Calculated properties

| crystal | symmetry | method | result |
|---|---|---|---|
| N1 Sc2 Sn2 Ti2 | I4/mmm | DFT (r2SCAN) | calculated band gap 0.00 eV |
| Co5 Pd1 S8 | F-43m | DFT (r2SCAN) | volume 15.2 Å³ per atom |